Calculated properties

Formula	Space group	Functional	Bulk modulus [GPa]
Ga<sub>2</sub>ZnAu<sub>2</sub>	P-3m1, No. 164	HSE06 hybrid DFT	99